Simulation summary

CaZn (101) [Pm-3m], t_film = 10.2 Å by DFT-HSE06 → E_vac − E_F 3.10 eV
Cu2SiTe3 [Cm], neutral silicon-on-tellurium antisite (next to 2 Cu and 2 Si), relative to the pure elements, supercell of 30 atoms by OFR2 (remark: doubtful: it includes the strain energy of another functional's geometry) → formation energy E_f 1.06 eV
TiW8 (110) [I4/mmm], t_film = 13.4 Å by DFT-r2SCAN → average nearest-neighbour interatomic distance 2.704 Å, z_max − z_min of the slab's atomic positions 11.14 Å, shortest interatomic distance 2.674 Å
Ga2O9Sr3Ta [P-3m1], silicon atom occupying a gallium lattice site, site fraction 1/4 by DFT-r2SCAN → substitutional energy -4.32 eV
Ru2CoNi2Al5 [P4mm], neutral Ni vacancy (14-fold site), 40-atom cell by DFT (LDA) → electronic density of states near the Fermi level (within about 0.4 eV) 0.463 states/eV per atom
AlAu2Pd3 [Cmmm] by DFT-PBEsol → electronic density of states near the Fermi level (within about 0.4 eV) 0.302 states/eV per atom
MgCu2Se2 [R-3m], (11-20) surface, 11.7 Å film by DFT-HSE06 → calculated band gap 1.58 eV
CoGe6Mg7O21 [P1], long dopant–dopant distance by DFT-r2SCAN (remark: doubtful) → cell spin magnetic moment 10 μB, maximum local spin moment 3.223 μB